Within r²SCAN+rVV10, Ga3B3N4As2 [Amm2, orthorhombic] is found to have an E_f of -0.05 eV atom⁻¹.
Within PET-OMAD-S (machine-learned potential), WRe2S2Se4 [Cm, monoclinic] (remark: doubtful: it includes the strain energy of another functional's geometry) is found to have an E_f of -0.43 eV atom⁻¹.
Ti2NiSi2 [P4/mbm, tetragonal] was studied in r2SCAN, where its E_f equals -0.77 eV atom⁻¹.
Co4PtPd2Ni3 [P4mm] was studied in r2SCAN, where its E_f equals 0.03 eV atom⁻¹.
Within PBEsol, Ni3B2 [Immm, orthorhombic] is found to have an E_f of -0.29 eV atom⁻¹.
SiH3Cl [Cmc21, orthorhombic] was studied in LDA (remark: doubtful: it includes the strain energy of another functional's geometry), where its E_f equals -0.38 eV atom⁻¹.
Pb2ZnSnTe4 [R3m, rhombohedral] was studied in AM05 (remark: doubtful: it includes the strain energy of another functional's geometry), where its E_f equals -0.27 eV atom⁻¹.
Within SevenNet-0 (machine-learned potential), HoAs2O4Cl [P4/mmm, tetragonal] is found to have an E_f of -1.80 eV atom⁻¹.
Within PBEsol, BeTl2SnTe4 [Fmm2, orthorhombic] is found to have an E_f of -0.20 eV atom⁻¹.
Within PBEsol, semseyite (Pb9Sb8S21) is found to have an E_f of -0.47 eV atom⁻¹.
Within PBEsol, Ti6CoPd [Pm-3, cubic] is found to have an E_f of -0.26 eV atom⁻¹.
Rh4As4Te3Se [R3, rhombohedral] was studied in r2SCAN, where its E_f equals -0.57 eV atom⁻¹.
Within AM05, PbZn4S3Se2 [Imm2, orthorhombic] (remark: doubtful: it includes the strain energy of another functional's geometry) is found to have an E_f of -0.58 eV atom⁻¹.
RbBeAs [P63/mmc, hexagonal] was studied in mBEEF, where its E_f equals -0.47 eV atom⁻¹.
Within PBEsol, MnGe4S5 [I4, tetragonal] (remark: not the ground state) is found to have an E_f of -0.31 eV atom⁻¹.
V4C2InSn [P-6m2, hexagonal] was studied in SCAN (remark: doubtful: it includes the strain energy of another functional's geometry), where its E_f equals -0.42 eV atom⁻¹.